DD-PBE0 on HSE06 geometries predicts that Si on C's site next to vanadium (V, which isn't a vacancy) on Si's site in 4H-SiC in P63mc (4H polytype, charge 0, spin 1/2, on the quasi-cubic site of C and the quasi-cubic site of Si, about C1 symmetry, nucleus: Si with 3 Si at 2.18 to 2.19 Å and 1 V at 2.28 Å, part of the defect, 2.28 Å from the atom with the most spin) has a Voronoi spin population of the atom of -0.007 electrons.

PBEsol on HSE06 geometries gives a Pd_Hf center in monoclinic hafnium oxide (charge +1, spin 1/2, about C1 symmetry, nucleus: Pd with 6 O at 1.94 to 2.11 Å, part of the defect, 2.01 Å from the atom with the most spin) a Voronoi spin population of the atom of 0.137 electrons.

PBEsol on HSE06 geometries gives the Zn_Si-Co_i complex in diamond cubic silicon in No. 227 (charge 0, spin 1/2, about Cs symmetry, nucleus: Si with 4 Si at 2.36 to 2.39 Å and 1 Co at 2.84 Å, 2.84 Å from the atom with the most spin) (remark: the ground state is unsure; may be spin-contaminated) a Voronoi spin population of the atom of 0.002 electrons.

hybrid DFT (HSE06) gives Rh on Hf's site in HfZrO4 in Pc (polar orthorhombic phase, Hf and Zr in alternate (001) planes, charge -2, spin 1/2, about C1 symmetry, nucleus: Rh with 5 O at 2.08 to 2.26 Å, part of the defect and with the most spin) a Voronoi spin population of the atom of 0.834 electrons, a site-projected net spin of s character (PAW sphere) of 0.009 electrons, an atomic p spin population ρ_p (PAW sphere) of 0.003 electrons and a d-projected spin magnetization within the atom's PAW sphere of 0.777 electrons.